Ba2SrAu3O6 (C2/m) / mBEEF / theoretical bandgap 0.00 eV
α-Sn (Fd-3m), -3% strain along the [110] axis, no transverse cell relaxation / DFT (r2SCAN) / theoretical bandgap 0.00 eV; vs expt.: unstrained Sn (α (gray tin), Fd-3m): band gap = 0.0 eV (zero-gap)
InGa3Te2S2 (P3m1), under an applied pressure of 6 GPa / HSE06+D3(BJ) / theoretical bandgap 0.27 eV
MgTiCuZn (F-43m) / N12-SX / theoretical bandgap 0.00 eV